HSE06 + spin-orbit coupling run on junction between silicon and SiGe (Ge content 75%), coherently strained to (001)-oriented Si finished: conduction band offset ΔEc (positive if lower in Si) = 0.272 eV, valence band offset ΔEv (positive if lower in Si0.25Ge0.75) = -0.787 eV, calculated band gap of Si = 1.123 eV, calculated band gap of Si0.25Ge0.75 = 0.608 eV
HSE06 + spin-orbit coupling run on In0.1875Ga0.8125As0.75P0.25/GaAs on GaAs(001) finished: conduction band offset ΔEc (positive if lower in In0.1875Ga0.8125As0.75P0.25) = 0.052 eV, valence band offset ΔEv (positive if lower in GaAs) = -0.062 eV, calculated band gap of In0.1875Ga0.8125As0.75P0.25 = 1.314 eV, calculated band gap of GaAs = 1.304 eV
HSE06 + spin-orbit coupling run on In0.5625Al0.1875Ga0.25As/In0.375Al0.625As on InP(001) finished: conduction band offset ΔEc (positive if lower in In0.5625Al0.1875Ga0.25As) = 0.539 eV, valence band offset ΔEv (positive if lower in In0.375Al0.625As) = 0.190 eV, calculated band gap of In0.5625Al0.1875Ga0.25As = 0.882 eV, calculated band gap of In0.375Al0.625As = 1.611 eV
HSE06 + spin-orbit coupling run on junction between GaPSb (Sb content 18.75%) and MgSSe (Se content 43.75%), coherently strained to (110)-oriented GaAs (remark: this method failed a lab check: barrier for electrons) finished: conduction band offset ΔEc (positive if lower in GaP0.8125Sb0.1875) = 0.249 eV
HSE06 + spin-orbit coupling run on junction between SiGe (Ge content 84.375%) and SiGe (Ge content 53.125%), coherently strained to (001)-oriented Si0.5Ge0.5 finished: conduction band offset ΔEc (positive if lower in Si0.15625Ge0.84375) = -0.155 eV, valence band offset ΔEv (positive if lower in Si0.46875Ge0.53125) = 0.326 eV, calculated band gap of Si0.15625Ge0.84375 = 0.794 eV, calculated band gap of Si0.46875Ge0.53125 = 0.965 eV
a dielectric-dependent hybrid + spin-orbit coupling run on junction between LaAl0.25Sc0.75O3 and Ba0.5Ca0.5HfO3, coherently strained to (001)-oriented Ba0.5Ca0.5HfO3 (remark: this method failed a lab check: barrier for electrons) finished: conduction band offset ΔEc (positive if lower in LaAl0.25Sc0.75O3) = -0.734 eV
HSE06 + spin-orbit coupling run on junction between InGaAs (In content 62.5%) and InAlAs (In content 56.25%), coherently strained to (110)-oriented In0.5Ga0.5As finished: conduction band offset ΔEc (positive if lower in In0.625Ga0.375As) = 0.483 eV, valence band offset ΔEv (positive if lower in In0.5625Al0.4375As) = 0.265 eV, calculated band gap of In0.625Ga0.375As = 0.563 eV, calculated band gap of In0.5625Al0.4375As = 1.311 eV
HSE06 + spin-orbit coupling run on In0.75Ga0.25As0.4375P0.5625/InP on InP(001) finished: conduction band offset ΔEc (positive if lower in In0.75Ga0.25As0.4375P0.5625) = 0.156 eV, valence band offset ΔEv (positive if lower in InP) = 0.229 eV, calculated band gap of In0.75Ga0.25As0.4375P0.5625 = 0.999 eV, calculated band gap of InP = 1.384 eV